When GaNiV4C2 in P-6m2 is calculated with MACE-MPA-0 (machine-learned potential), the second-order elastic constant C44 is 28.05 GPa, the Voigt-Reuss-Hill Poisson ratio ν_VRH is 0.373, the longitudinal wave velocity of the polycrystalline aggregate is 6.021 km/s, the transverse wave speed cT in a polycrystalline solid is 2.707 km/s and the Debye temperature from elastic constants is 403.0 K. We ran SevenNet-l3i5 (machine-learned potential) on AgBTe2 in I-42d and found that its second-order elastic constant C44 is 19.00 GPa, its frequency of the highest optical mode at Γ in the computed cell is 397.0 cm^-1, its Voigt-Reuss-Hill Poisson ratio ν_VRH is 0.331, its longitudinal wave velocity of the polycrystalline aggregate is 3.161 km/s, its transverse wave speed cT in a polycrystalline solid is 1.588 km/s and its Debye temperature from elastic constants is 180.7 K. We ran PET-MAD-S 1.6+D3(BJ) (machine-learned potential) on MgCd4Hg3S8 in P3m1 and found that its second-order elastic constant C44 is 11.36 GPa, its Voigt-Reuss-Hill Poisson ratio ν_VRH is 0.394, its longitudinal wave velocity of the polycrystalline aggregate is 3.761 km/s, its transverse wave speed cT in a polycrystalline solid is 1.573 km/s and its Debye temperature from elastic constants is 181.3 K. We ran MACE-MPA-0 (machine-learned potential) on ordered In0.75Al0.25P0.5Sb0.5 in P3m1 and found that its second-order elastic constant C44 is 15.98 GPa, its Voigt-Reuss-Hill Poisson ratio ν_VRH is 0.344, its hardness (Vickers, empirical estimate) is 2.841 GPa, its longitudinal wave velocity of the polycrystalline aggregate is 4.057 km/s, its transverse wave speed cT in a polycrystalline solid is 1.979 km/s and its Debye temperature from elastic constants is 214.8 K. We ran PET-MAD-S 1.6+D3(BJ) (machine-learned potential) on Ga7As6P in I-4m2 and found that its second-order elastic constant C44 is 54.34 GPa, its Voigt-Reuss-Hill Poisson ratio ν_VRH is 0.240, its hardness (Vickers, empirical estimate) is 6.367 GPa, its longitudinal wave velocity of the polycrystalline aggregate is 4.868 km/s, its transverse wave speed cT in a polycrystalline solid is 2.846 km/s and its Debye temperature from elastic constants is 335.0 K. When Al3NiCa3Si2 in P-62m is calculated with MACE-MPA-0 (machine-learned potential), the second-order elastic constant C44 is 64.83 GPa, the Voigt-Reuss-Hill Poisson ratio ν_VRH is 0.204, the longitudinal wave velocity of the polycrystalline aggregate is 6.785 km/s, the transverse wave speed cT in a polycrystalline solid is 4.138 km/s and the Debye temperature from elastic constants is 506.1 K. When AuY2O2 in I4/mmm is calculated with MACE-MPA-0 (machine-learned potential), the second-order elastic constant C44 is 3.53 GPa, the Voigt-Reuss-Hill Poisson ratio ν_VRH is 0.381, the longitudinal wave velocity of the polycrystalline aggregate is 3.758 km/s, the transverse wave speed cT in a polycrystalline solid is 1.647 km/s and the Debye temperature from elastic constants is 209.0 K. When La2BaO4 in Fd-3m is calculated with GGA-PBEsol, the second-order elastic constant C44 is 37.44 GPa, the Voigt-Reuss-Hill Poisson ratio ν_VRH is 0.364, the longitudinal wave velocity of the polycrystalline aggregate is 4.832 km/s, the transverse wave speed cT in a polycrystalline solid is 2.231 km/s and the Debye temperature from elastic constants is 275.4 K. We ran PET-OMAD-S (machine-learned potential) on AlNi2Mo in P4/mmm and found that its second-order elastic constant C44 is 144.6 GPa, its Voigt-Reuss-Hill Poisson ratio ν_VRH is 0.310, its longitudinal wave velocity of the polycrystalline aggregate is 6.277 km/s, its transverse wave speed cT in a polycrystalline solid is 3.296 km/s and its Debye temperature from elastic constants is 477.0 K. We ran PET-OMat-S (machine-learned potential) on InIr2Mg in P4/mmm and found that its second-order elastic constant C44 is 102.4 GPa, its Voigt-Reuss-Hill Poisson ratio ν_VRH is 0.288, its longitudinal wave velocity of the polycrystalline aggregate is 4.539 km/s, its transverse wave speed cT in a polycrystalline solid is 2.475 km/s and its Debye temperature from elastic constants is 324.9 K. We ran MACE-MPA-0+D3(BJ) (machine-learned potential) on CdLiCsSe2 in I-4m2 and found that its second-order elastic constant C44 is 13.65 GPa, its Voigt-Reuss-Hill Poisson ratio ν_VRH is 0.246, its longitudinal wave velocity of the polycrystalline aggregate is 2.975 km/s, its transverse wave speed cT in a polycrystalline solid is 1.725 km/s and its Debye temperature from elastic constants is 187.7 K. We ran SevenNet-0 (machine-learned potential) on TiZrNi in I4mm and found that its second-order elastic constant C44 is 23.68 GPa, its Voigt-Reuss-Hill Poisson ratio ν_VRH is 0.413, its longitudinal wave velocity of the polycrystalline aggregate is 4.660 km/s, its transverse wave speed cT in a polycrystalline solid is 1.793 km/s and its Debye temperature from elastic constants is 236.3 K.